Computed values

Within PBEsol+DMFT, a (100) surface slab of MnPd$_2$Ga (~8 Å thick ({110} of the parent tetragonal lattice), outermost Ga replaced by Al) is found to have a largest lasting moment of a d shell in the paramagnet of 4.097 μB and a largest instantaneous moment of a d shell of 4.156 μB. V$_2$Fe (P$\bar{3}$m1) was studied in r²SCAN+rVV10, where its formation energy equals -0.04 eV/atom.